DFT results

Task: estimate the ωB97M-V/SMD//B3LYP-D4 result for the fourth transition state in the aqueous cleavage of the Si-O bond of Si(OSiH3)2F-OSiH3 (a cluster model of SiO2) by F⁻ with NH4⁺ (3 further explicit waters, etchant at 1 mol/L, its parts already together, associative path; at this point: Si-O breaks).
Answer: Si-O Wiberg bond order (bond to the leaving group) 0.15, intrinsic atomic orbital charge on the central Si 1.91 e and intrinsic atomic orbital charge on the leaving O -0.87 e

Q: What does ωB97M-V/SMD//B3LYP-D4 give for the intermediate in the aqueous cleavage of the Si-O bond of Si(NH2)(OH)2-OSiH3 (a cluster model of silicon oxynitride) by F⁻ (3 further explicit waters, etchant at 1 mol/L, associative path; at this point: adduct)?
A: The Si-O Wiberg bond order (bond to the leaving group) is 0.52, the intrinsic atomic orbital charge on the central Si is 1.86 e, the intrinsic atomic orbital charge on the leaving O is -1.03 e and the Si-F Wiberg bond order (new bond) is 0.46.

Task: estimate the ωB97M-V/SMD//B3LYP-D4 result for the second intermediate in the aqueous cleavage of the Si-O bond of Si(OH)3-OPO(OH)2 (a cluster model of phosphosilicate glass) by HF with H3O⁺ (3 further explicit waters, etchant at 1 mol/L, its parts already together, associative path; at this point: adduct).
Answer: Si-O Wiberg bond order (bond to the leaving group) 0.49, intrinsic atomic orbital charge on the central Si 1.94 e, intrinsic atomic orbital charge on the leaving O -0.99 e and Si-F Wiberg bond order (new bond) 0.52

Q: What does ωB97M-V/SMD//B3LYP-D4 give for the third transition state in the aqueous cleavage of the Si-O bond of Si(OH)2F-OSiH3 (a cluster model of SiO2) by acid hydrolysis with H3O⁺ (2 further explicit waters, etchant at 1 mol/L, associative path; at this point: Si-O breaks)?
A: The Si-O Wiberg bond order (bond to the leaving group) is 0.19, the intrinsic atomic orbital charge on the central Si is 1.98 e and the intrinsic atomic orbital charge on the leaving O is -0.86 e.

Task: estimate the ωB97M-V/SMD//B3LYP-D4 result for the second intermediate in the aqueous cleavage of the Si-O bond of SiF3-OAs(OH)2 (a cluster model of arsenic-doped oxide) by HF2⁻ (3 further explicit waters, etchant at 1 mol/L, associative path; at this point: adduct).
Answer: Si-O Wiberg bond order (bond to the leaving group) 0.51, intrinsic atomic orbital charge on the central Si 1.95 e and intrinsic atomic orbital charge on the leaving O -0.88 e

Task: estimate the ωB97M-V/SMD//B3LYP-D4 result for aqueous Si(CH3)2-O in the ring Si(CH3)2O(SiH2O)2 (before any attack on the bond shown by the dash).
Answer: Si-O Wiberg bond order (bond to the leaving group) 0.70, intrinsic atomic orbital charge on the central Si 1.73 e, intrinsic atomic orbital charge on the leaving O -1.01 e, HOMO energy -10.246 eV and LUMO energy (may be a diffuse state) 0.933 eV

Q: What does ωB97M-V/SMD//B3LYP-D4 give for the third transition state in the aqueous cleavage of the Si-O bond of SiF3-OSiF3 (a cluster model of SiO2) by water (3 further explicit waters, in pure water, associative path; at this point: Si-O breaks and H transfer)?
A: The Si-O Wiberg bond order (bond to the leaving group) is 0.22, the intrinsic atomic orbital charge on the central Si is 2.06 e and the intrinsic atomic orbital charge on the leaving O is -0.96 e.

Q: What does ωB97M-V/SMD//B3LYP-D4 give for the first saddle point along the Si–O bond-breaking path for SiF3-OSi(OH)3 (SiO2 cluster model) + HF + H3O⁺ in water (3 further explicit waters, etchant at 1 mol/L, its parts already together, associative path; at this point: Si-F forms)?
A: The Si-O Wiberg bond order (bond to the leaving group) is 0.75, the intrinsic atomic orbital charge on the central Si is 2.12 e, the intrinsic atomic orbital charge on the leaving O is -1.02 e and the Si-F Wiberg bond order (forming bond) is 0.13.

Task: estimate the ωB97M-V/SMD//B3LYP-D4 result for the first transition state in the aqueous cleavage of the Si-O bond of Si(OH)3-OSO2OH (a cluster model of SiO2 in sulfuric acid) by acid hydrolysis with H3O⁺ (3 further explicit waters, etchant at 1 mol/L, associative path; at this point: Si-O forms).
Answer: Si-O Wiberg bond order (bond to the leaving group) 0.60, intrinsic atomic orbital charge on the central Si 1.93 e, intrinsic atomic orbital charge on the leaving O -0.95 e and Si-O Wiberg bond order (forming bond) 0.19

Q: What does ωB97M-V/SMD//B3LYP-D4 give for the second intermediate in the aqueous cleavage of the Si-O bond of SiF3-OSi(CH3)3 (a cluster model of a silylated oxide or low-k film) by H3PO4 (3 further explicit waters, etchant at 1 mol/L, associative path; at this point: adduct)?
A: The Si-O Wiberg bond order (bond to the leaving group) is 0.56, the intrinsic atomic orbital charge on the central Si is 1.95 e and the intrinsic atomic orbital charge on the leaving O is -0.96 e.

Q: What does ωB97M-V/SMD//B3LYP-D4 give for the first transition state in the aqueous cleavage of the Si-O bond of Si(OH)2F-OSiH3 (a cluster model of SiO2) by acid hydrolysis with H3O⁺ (4 further explicit waters, etchant at 1 mol/L, associative path; at this point: Si-O forms)?
A: The Si-O Wiberg bond order (bond to the leaving group) is 0.73, the intrinsic atomic orbital charge on the central Si is 1.97 e, the intrinsic atomic orbital charge on the leaving O is -1.02 e and the Si-O Wiberg bond order (forming bond) is 0.19.

Task: estimate the ωB97M-V/SMD//B3LYP-D4 result for the intermediate in the aqueous cleavage of the Si-O bond of Si(CH3)3-OSiH3 (a cluster model of a low-k organosilicate) by F⁻ with NH4⁺ (3 further explicit waters, etchant at 1 mol/L, its parts already together, associative path; at this point: adduct).
Answer: Si-O Wiberg bond order (bond to the leaving group) 0.47, intrinsic atomic orbital charge on the central Si 1.55 e, intrinsic atomic orbital charge on the leaving O -1.01 e and Si-F Wiberg bond order (new bond) 0.31

Q: What does ωB97M-V/SMD//B3LYP-D4 give for the first transition state in the aqueous cleavage of the Si-O bond of SiH-O at a corner of the cage Si4O6, whose other corners bear H (a cluster model of hydrogen silsesquioxane) by H3PO4 (3 further explicit waters, etchant at 1 mol/L, associative path; at this point: Si-O forms)?
A: The Si-O Wiberg bond order (bond to the leaving group) is 0.68, the intrinsic atomic orbital charge on the central Si is 1.59 e, the intrinsic atomic orbital charge on the leaving O is -1.01 e and the Si-O Wiberg bond order (forming bond) is 0.26.

Q: What does ωB97M-V/SMD//B3LYP-D4 give for the second intermediate in the aqueous cleavage of the Si-O bond of Si(CH3)(OH)2-OSiH3 (a cluster model of a low-k organosilicate) by H2F3⁻ (3 further explicit waters, etchant at 1 mol/L, associative path; at this point: adduct)?
A: The Si-O Wiberg bond order (bond to the leaving group) is 0.68, the intrinsic atomic orbital charge on the central Si is 1.81 e, the intrinsic atomic orbital charge on the leaving O is -1.02 e and the Si-F Wiberg bond order (new bond) is 0.47.

Q: What does ωB97M-V/SMD//B3LYP-D4 give for the first intermediate in the aqueous cleavage of the Si-O bond of SiF3-OSi(OH)3 (a cluster model of SiO2) by F⁻ (3 further explicit waters, etchant at 1 mol/L, associative path; at this point: adduct)?
A: The Si-O Wiberg bond order (bond to the leaving group) is 0.69, the intrinsic atomic orbital charge on the central Si is 2.05 e and the intrinsic atomic orbital charge on the leaving O is -1.04 e.

Q: What does ωB97M-V/SMD//B3LYP-D4 give for the intermediate in the aqueous cleavage of the Si-O bond of Si(OH)2-O in the ring Si(OH)2O(Si(OH)2O)2 (a cluster model of strained SiO2) by water (3 further explicit waters, in pure water, associative path; at this point: adduct)?
A: The Si-O Wiberg bond order (bond to the leaving group) is 0.62, the intrinsic atomic orbital charge on the central Si is 1.87 e and the intrinsic atomic orbital charge on the leaving O is -1.02 e.

Q: What does ωB97M-V/SMD//B3LYP-D4 give for the first transition state in the aqueous cleavage of the Si-O bond of Si(OH)3-OB(OH)2 (a cluster model of borosilicate glass) by OH⁻ (3 further explicit waters, etchant at 1 mol/L, associative path; at this point: Si-O forms and H transfer)?
A: The Si-O Wiberg bond order (bond to the leaving group) is 0.64, the intrinsic atomic orbital charge on the central Si is 1.88 e, the intrinsic atomic orbital charge on the leaving O is -0.88 e and the Si-O Wiberg bond order (forming bond) is 0.36.

Q: What does ωB97M-V/SMD//B3LYP-D4 give for the third transition state in the aqueous cleavage of the Si-O bond of SiF2-O in the ring SiF2O(SiH2O) (a cluster model of strained SiO2) by water (3 further explicit waters, in pure water, associative path; at this point: Si-O breaks and H transfer)?
A: The Si-O Wiberg bond order (bond to the leaving group) is 0.36, the intrinsic atomic orbital charge on the central Si is 1.97 e and the intrinsic atomic orbital charge on the leaving O is -0.96 e.

Task: estimate the ωB97M-V/SMD//B3LYP-D4 result for the second intermediate in the aqueous cleavage of the Si-O bond of Si(OH)3-OZr(OH)3 (a cluster model of a silicate of Zr) by acid hydrolysis with H3O⁺ (3 further explicit waters, etchant at 1 mol/L, associative path; at this point: adduct).
Answer: Si-O Wiberg bond order (bond to the leaving group) 0.44, intrinsic atomic orbital charge on the central Si 1.88 e and intrinsic atomic orbital charge on the leaving O -0.83 e

Q: What does ωB97M-V/SMD//B3LYP-D4 give for the second transition state in the aqueous cleavage of the Si-O bond of Si(OH)2-O in the ring Si(OH)2O(SiH2O)4 (a cluster model of SiO2) by HF with H3O⁺ (3 further explicit waters, etchant at 1 mol/L, its parts already together, associative path; at this point: H transfer)?
A: The Si-O Wiberg bond order (bond to the leaving group) is 0.50, the intrinsic atomic orbital charge on the central Si is 1.92 e and the intrinsic atomic orbital charge on the leaving O is -0.97 e.

Task: estimate the ωB97M-V/SMD//B3LYP-D4 result for the first intermediate in the cleavage of the Si–O bond of the SiO2 cluster model Si(OSiH3)2F-OSiH3 by HF2⁻ in water (3 further explicit waters, etchant at 1 mol/L, associative path; at this point: adduct).
Answer: Si-O Wiberg bond order (bond to the leaving group) 0.66, intrinsic atomic orbital charge on the central Si 1.93 e and intrinsic atomic orbital charge on the leaving O -1.00 e

Task: estimate the ωB97M-V/SMD//B3LYP-D4 result for the second transition state in the aqueous cleavage of the Si-O bond of Si(CH3)2(OH)-OSiH3 (a cluster model of a low-k organosilicate) by HF (3 further explicit waters, etchant at 1 mol/L, associative path; at this point: H transfer).
Answer: Si-O Wiberg bond order (bond to the leaving group) 0.50, intrinsic atomic orbital charge on the central Si 1.72 e and intrinsic atomic orbital charge on the leaving O -1.02 e

Task: estimate the ωB97M-V/SMD//B3LYP-D4 result for the second intermediate in the aqueous cleavage of the Si-O bond of SiF3-OSiH3 (a cluster model of SiO2) by HF with HCl (3 further explicit waters, etchant at 1 mol/L, its parts already together, associative path; at this point: adduct).
Answer: Si-O Wiberg bond order (bond to the leaving group) 0.45, intrinsic atomic orbital charge on the central Si 2.09 e and intrinsic atomic orbital charge on the leaving O -0.85 e

Task: estimate the ωB97M-V/SMD//B3LYP-D4 result for the first transition state in the aqueous cleavage of the Si-O bond of Si(OH)3-OSi(OH)3 (a cluster model of SiO2) by H2O2 (keeping its O-O bond) (3 further explicit waters, etchant at 1 mol/L, associative path; at this point: Si-O forms and H transfer).
Answer: Si-O Wiberg bond order (bond to the leaving group) 0.66, intrinsic atomic orbital charge on the central Si 1.89 e, intrinsic atomic orbital charge on the leaving O -1.02 e and Si-O Wiberg bond order (forming bond) 0.32